First-principles data

1. Ba3SrIn2Ga2O10 in P1, no. 1: HSE06 (remark: doubtful: it includes the strain energy of another functional's geometry) excess enthalpy over a mechanical mixture of Ima2 Ba2InGaO5 and Ima2 Sr2InGaO5 3.112 meV/atom
2. BaSrInGaO5 in Cm, no. 8: PBEsol excess enthalpy over a mechanical mixture of Ima2 Ba2InGaO5 and Ima2 Sr2InGaO5 9.252 meV/atom